Calculated properties

According to AM05, B4As3Sb [Cm, no. 8] (-3% isotropic strain within the (001) plane) has a strain energy per atom of 26.32 meV atom⁻¹ and an avg. in-plane stress (+ = tension) of -9.930 GPa.
At the PBE level, Sn3HfO8 [Pm, no. 6] (-1.6% uniaxial deformation along [100]) shows a cell volume per atom of 18.5 Å³/atom.
According to PET-MAD-S 1.6 (machine-learned potential), ThCu2Si2 [P4/nmm] has a polycrystalline shear modulus in the Voigt-Reuss-Hill approximation of 42.44 GPa, a Young's modulus (Voigt–Reuss–Hill average) of 113.7 GPa, an elastic tensor component C11 of 186.5 GPa, an elastic tensor component C12 of 75.62 GPa, an elastic tensor component C13 of 92.18 GPa and an elastic tensor component C33 of 171.2 GPa.
At the PBE level, orthorhombic TiBaO3 (+2.4% isotropic strain within the (001) plane) shows a directionally averaged hole effective mass (harmonic mean) of 1.284 m0.